Simulation summary

We ran LDA on LaZrSi$_{3}$ in P6$_{3}$/mmc (on the lattice of LaTaSi3) and found that its electronic density of states near the Fermi level (within about 0.2 eV) is 0.258 states/eV per atom. When Ta4Zr2C3 in P31m (on the lattice of Ta4Nb2C3) is calculated with TM, the electronic density of states near the Fermi level (within about 0.2 eV) is 0.692 states/eV per atom. When ordered Mg$_{0.5}$Cd$_{0.25}$Zn$_{0.25}$Se in Cm is calculated with r2SCAN+D3(BJ)-ATM, the relative permittivity ε$_{r}$ (electronic contribution, averaged over directions) is 5.186 and the directionally averaged long-wavelength refractive index is 2.277. When Mg$_{2}$YCo$_{2}$ in I4/mmm is calculated with HISS (remark: doubtful: it relaxed to a cell whose proportions differ from the given one's by over 8%), the frequency of the lowest Γ-point optical mode (negative values denote imaginary frequencies) is 93.44 cm-1. We ran PBEsol on ordered Si$_{0.5}$Ge$_{0.5}$ in Imm2 and found that its V/N is 22 A^3/atom. We ran TM on Ba$_{3}$InO in Pm-3m (+2% biaxial strain in the (001) plane) and found that its electronic density of states near the Fermi level (within about 0.2 eV) is 0.966 states/eV per atom, its elastic strain energy is 3.853 meV/atom and its mean in-plane stress (negative in compression) is 0.945 GPa. When Al$_{5}$N$_{2}$AsSb$_{2}$ in R3m is calculated with v2-sregTM, the theoretical band gap E$_{g}$ is 0.0 eV. When LiCu$_{2}$VSe$_{2}$S$_{2}$ in P2 is calculated with HSE06, the formation enthalpy is -0.8 eV atom⁻¹. When WB$_{2}$ in R-3m is calculated with r2SCAN, the length of lattice vector a is 2.931 Å, the unit-cell parameter c is 11.56 Å, the ρ is 11.90 g/cm^3 and the ⟨d$_{NN}$⟩ is 1.957 Å. Experiment gives WB2 (hexagonal) a density of 12.75 g/cm³. We ran M11 on MoN$_{2}$ in P-6m2 (+2.25% biaxial strain in the (0001) plane, other dimensions held) and found that its theoretical band gap E$_{g}$ is 4.9 eV. We ran PBEsol on Ag$_{2}$ZnSnTe$_{4}$ in I-4 (+1.5% biaxial strain in the (001) plane) and found that its elastic strain energy is 1.930 meV/atom and its mean in-plane stress (negative in compression) is 0.658 GPa. We ran HISS on InGaAl4N5As in Cm and found that its V/N is 13 A^3/atom. We ran HSE12 on Ca$_{2}$CuS$_{3}$ in Immm (remark: without LO-TO splitting) and found that its highest Γ-point phonon frequency is 379 cm-1. We ran MACE-MPA-0 (machine-learned potential) on Ag2HgSiS3Te in Cm and found that its formation enthalpy is -0.3 eV atom⁻¹. We ran LDA on TiZnBi in I4/mmm and found that its frequency of the lowest Γ-point optical mode (negative values denote imaginary frequencies) is 68.83 cm-1. When ordered Zr$_{1.5}$Ti$_{0.5}$NbN$_{3}$ in C2/m is calculated with r2SCAN-L, the formation enthalpy is -1.6 eV atom⁻¹. When C49 ZrSi$_{2}$ (-3% uniaxial strain along [100]) is calculated with r2SCAN (remark: without LO-TO splitting), the highest Γ-point phonon frequency is 466 cm-1. When Ga$_{5}$AlSb$_{6}$ in C222 is calculated with HSE06, the theoretical direct gap E$_{g}$,dir is 0.941 eV and the harmonic average of the effective mass of holes over crystal directions is 0.103 m₀. We ran r2SCAN on Sc4Zn3CdSn4 in Imm2 (remark: without LO-TO splitting) and found that its highest Γ-point phonon frequency is 220 cm-1. When NbMoCu$_{6}$ in P4/mmm (on the lattice of NbMoAl6) is calculated with r2SCAN, the ⟨d$_{NN}$⟩ is 2.694 Å and the average Cu-site bond length (12 nearest neighbors) is 2.793 Å. When InGa$_{2}$B$_{2}$Sb$_{5}$ in R3m is calculated with optB88-vdW (remark: doubtful: it includes the strain energy of another functional's geometry), the formation enthalpy is 0.3 eV atom⁻¹. When Ir$_{2}$PdGa$_{3}$ in P4/mmm (+4.5% shear strain between [100] and [001]) is calculated with HSE06, the theoretical band gap E$_{g}$ is 0.0 eV. We ran HSE06 on Au7Si in Fm-3m (remark: without LO-TO splitting) and found that its highest Γ-point phonon frequency is 152 cm-1. When ceria (CeO$_{2}$) (+2.4% uniaxial strain along [110]) is calculated with EV93, the theoretical band gap E$_{g}$ is 1.9 eV. When unstrained CeO2 (Fm-3m) is measured, the band gap is 3.19 eV. We ran SG4 on BaPbF$_{4}$ in P4/mmm and found that its V/N is 18 A^3/atom. When ordered WS$_{1.25}$Se$_{0.75}$ in P3m1 (at 1.5 GPa) is calculated with r2SCAN+D3(BJ), the volume strain ε$_{V}$ is -2.868 %. We ran r2SCAN on CsZnAs in C2/m (remark: doubtful) and found that its electron band mass is 0.28 m₀. When Ta3Ti2CN4 in P-6m2 (on the lattice of Ta3V2CN4) is calculated with PBEsol, the electronic density of states near the Fermi level (within about 0.2 eV) is 0.521 states/eV per atom, the near-E$_{F}$ spin polarization is 4.52 % and the maximum spin magnetic moment on a single atom is 0.072 μB. We ran PBEsol on ZrNiAuAl in P-3m1 and found that its formation enthalpy is -0.6 eV atom⁻¹. When AgHg$_{2}$GaS$_{4}$ in I-42m is calculated with HSE06, the frequency of the lowest Γ-point optical mode (negative values denote imaginary frequencies) is 30.49 cm-1. We ran PBEsol on Hf$_{3}$TaC$_{4}$ in Cmmm and found that its θ$_{D}$^el is 574.3 K. We ran HSE06 on NbNi3 in Pm-3n and found that its electronic density of states near the Fermi level (within about 0.2 eV) is 0.494 states/eV per atom.